r2SCAN predicts that Nb2PdSn in P21/m has a colour CIELAB (L*) of 81, a colour CIELAB (a*) of 1, a colour CIELAB (b*) of 3 and a colour CIELAB (C*) of 3.

r2SCAN gives WMo3 in R-3m a colour CIELAB (L*) of 81, a colour CIELAB (a*) of 1, a colour CIELAB (b*) of 0.00 and a colour CIELAB (C*) of 1.